{"formula": "Ba₄Mn₂Nb₂O₁₁", "sg": "I4/mmm", "xc": "PBEsol", "ΔEf [eV atom⁻¹]": -2.65}